Formula  Space group  Case  Theory  Remark  Result
monoclinic HfO2  P21/c  C on O's site next to Ca on Hf's site, charge 0, spin 1, on the O site with 3 Hf at a mean 2.08 Å, about C1 symmetry, nucleus: O with 3 Hf at 2.13 to 2.19 Å and 1 Ca at 2.36 Å, 2.79 Å from the atom with the most spin  PBEsol on HSE06 geometries  -  ¹⁷O hyperfine coupling (A_xx + A_yy + A_zz)/3 -6.08 MHz; uniaxial hyperfine constant b of the oxygen-17 nucleus (A∥ = a + 2b) -2.03 MHz; ¹⁷O quadrupole coupling constant 1.19 MHz; N↑ − N↓ in the atom's Voronoi cell 0.037 electrons
rutile GeO2  -  Cr dopant on a Ge site (CrGe), charge +1, spin 1/2, about D2h symmetry, nucleus: O with 3 Ge at 1.87 to 1.92 Å, 3.34 Å from the atom with the most spin, mean of 4 alike  DD-PBE0 on HSE06 geometries  -  ¹⁷O hyperfine coupling (A_xx + A_yy + A_zz)/3 -0.67 MHz; uniaxial hyperfine constant b of the oxygen-17 nucleus (A∥ = a + 2b) -0.20 MHz; ¹⁷O quadrupole coupling constant 7.96 MHz; N↑ − N↓ in the atom's Voronoi cell -0.002 electrons
monoclinic Ga2O3  -  Mg dopant on a Ga site complexed with a Mg dopant on a Ga site (MgGa–MgGa), charge +1, spin 3/2, on the Ga site with 6 O at a mean 2.00 Å and the Ga site with 6 O at a mean 2.00 Å, about C1 symmetry, nucleus: O with 2 Ga at 1.91 to 2.12 Å and 1 Mg at 2.15 Å, with the most spin  PBEsol on HSE06 geometries  -  ¹⁷O hyperfine coupling (A_xx + A_yy + A_zz)/3 -7.58 MHz; uniaxial hyperfine constant b of the oxygen-17 nucleus (A∥ = a + 2b) -27.8 MHz; ¹⁷O quadrupole coupling constant -7.37 MHz; N↑ − N↓ in the atom's Voronoi cell 0.574 electrons
sinoite (Si2N2O)  -  C dopant on a N site complexed with a P dopant on a Si site (CN–PSi), charge +1, spin 1/2, about C1 symmetry, nucleus: O with 2 Si at 1.61 to 1.63 Å, 2.79 Å from the atom with the most spin  r²SCAN on HSE06 geometries  in a test radical the isotropic part was over 25% off the all-electron value  ¹⁷O hyperfine coupling (A_xx + A_yy + A_zz)/3 -0.63 MHz; uniaxial hyperfine constant b of the oxygen-17 nucleus (A∥ = a + 2b) -3.07 MHz
bixbyite In2O3  #206  Ga dopant on an In site complexed with F at an interstitial site (Ga(In)–F(i)), charge 0, spin 1/2, on the In site with 6 O at a mean 2.18 Å, about C1 symmetry, nucleus: O with 1 Ga at 2.12 Å and 3 In at 2.16 to 2.21 Å, 2.49 Å from the atom with the most spin  hybrid DFT (HSE06)  -  ¹⁷O hyperfine coupling (A_xx + A_yy + A_zz)/3 -24.1 MHz; uniaxial hyperfine constant b of the oxygen-17 nucleus (A∥ = a + 2b) -17.4 MHz; ¹⁷O quadrupole coupling constant -0.85 MHz; η_Q 0.61; N↑ − N↓ in the atom's Voronoi cell 0.100 electrons; site-projected net spin of s character (PAW sphere) 0.004 electrons
alpha-Al2O3  R-3c  Ca on Al's site next to Zr on Al's site, charge +1, spin 1/2, about C1 symmetry, nucleus: O with 4 Al at 1.87 to 2.19 Å and 1 O at 2.12 Å, with the most spin  r²SCAN on HSE06 geometries  in a test radical the isotropic part was over 25% off the all-electron value  ¹⁷O hyperfine coupling (A_xx + A_yy + A_zz)/3 -78.4 MHz; uniaxial hyperfine constant b of the oxygen-17 nucleus (A∥ = a + 2b) -74.0 MHz
low quartz (SiO2)  -  S dopant on an O site complexed with a Zr dopant on a Si site (SO–ZrSi), charge +3, spin 1/2, about C1 symmetry, nucleus: O with 2 Si at 1.62 to 1.63 Å, 2.77 Å from the atom with the most spin  hybrid DFT (HSE06)  -  ¹⁷O hyperfine coupling (A_xx + A_yy + A_zz)/3 -19.4 MHz; uniaxial hyperfine constant b of the oxygen-17 nucleus (A∥ = a + 2b) -6.05 MHz; ¹⁷O quadrupole coupling constant -5.29 MHz; η_Q 0.29; N↑ − N↓ in the atom's Voronoi cell 0.039 electrons; site-projected net spin of s character (PAW sphere) 0.002 electrons
O1 Zn1  -  In dopant on a Zn site complexed with a N dopant on an O site (InZn–NO), charge +1, spin 1/2, about C1 symmetry, nucleus: O with 4 Zn at 1.96 to 2.05 Å, 3.19 Å from the atom with the most spin  PBEsol on HSE06 geometries  -  ¹⁷O hyperfine coupling (A_xx + A_yy + A_zz)/3 -3.55 MHz; uniaxial hyperfine constant b of the oxygen-17 nucleus (A∥ = a + 2b) -8.21 MHz; ¹⁷O quadrupole coupling constant -0.70 MHz; N↑ − N↓ in the atom's Voronoi cell 0.049 electrons
HfSiO4  I41/amd  Al on Si's site next to Ti on Hf's site, charge +2, spin 3/2, about C1 symmetry, nucleus: O with 1 Al at 1.79 Å and 1 Ti at 1.97 Å, 2.81 Å from the atom with the most spin  r²SCAN on HSE06 geometries  in a test radical the isotropic part was over 25% off the all-electron value  ¹⁷O hyperfine coupling (A_xx + A_yy + A_zz)/3 -36.1 MHz; uniaxial hyperfine constant b of the oxygen-17 nucleus (A∥ = a + 2b) -29.6 MHz
rutile SnO2  -  Mn dopant on a Sn site (MnSn), charge -1, spin 2, about C2h symmetry, nucleus: O with 2 Sn at 2.04 Å and 1 Mn at 2.05 Å, 2.05 Å from the atom with the most spin, mean of 2 alike  DD-PBE0 on HSE06 geometries  -  ¹⁷O hyperfine coupling (A_xx + A_yy + A_zz)/3 -7.17 MHz; uniaxial hyperfine constant b of the oxygen-17 nucleus (A∥ = a + 2b) 0.42 MHz; ¹⁷O quadrupole coupling constant 6.51 MHz; N↑ − N↓ in the atom's Voronoi cell 0.021 electrons
baddeleyite (ZrO2)  -  Sr dopant on a Zr site complexed with a Ta dopant on a Zr site (SrZr–TaZr), charge -2, spin 1/2, about C1 symmetry, nucleus: O with 1 Ta at 1.95 Å, 1 Zr at 1.98 Å and 1 Sr at 2.29 Å, 1.95 Å from the atom with the most spin  hybrid DFT (HSE06)  -  ¹⁷O hyperfine coupling (A_xx + A_yy + A_zz)/3 1.94 MHz; uniaxial hyperfine constant b of the oxygen-17 nucleus (A∥ = a + 2b) -1.65 MHz; ¹⁷O quadrupole coupling constant 2.35 MHz; η_Q 0.39; N↑ − N↓ in the atom's Voronoi cell 0.013 electrons; atomic p spin population ρ_p (PAW sphere) -0.005 electrons
rutile TiO2  #136  Al dopant on a Ti site complexed with H at an interstitial site (Al(Ti)–H(i)), charge -1, spin 1/2, about C1 symmetry, nucleus: O with 3 Ti at 1.87 to 2.03 Å, 2.03 Å from the atom with the most spin, the higher in isotropic coupling's size of 2 such  hybrid DFT (HSE06)  -  ¹⁷O hyperfine coupling (A_xx + A_yy + A_zz)/3 5.84 MHz; uniaxial hyperfine constant b of the oxygen-17 nucleus (A∥ = a + 2b) -2.61 MHz; ¹⁷O quadrupole coupling constant 1.38 MHz; η_Q 0.89; N↑ − N↓ in the atom's Voronoi cell 0.015 electrons; site-projected net spin of s character (PAW sphere) -0.001 electrons